Calculated properties

Cd$_2$HgS$_4$Zn in P3m1, no. 156, ordered, space group P3m1, 20% unlike pairs / Stillinger-Weber (force field) / E − E(P3m1 order, 40% unlike pairs): -0.462 meV/atom
Co$_2$NiPt in P3m1, no. 156, -1.6% uniaxial strain parallel to [1$\bar{1}$00] / MACE-MPA-0 (machine-learned potential) / volume per atom: 12 Å³/atom
MoS$_4$W in C2/m, no. 12, under biaxial strain of -0.5% in the (100) plane / PBE+D3(BJ) / volume per atom: 17 Å³/atom
As$_3$LaSb$_2$ in P$\bar{6}$m2, no. 187 / LDA / frequency of the lowest Γ-point optical mode (negative values denote imaginary frequencies): 23.06 cm^-1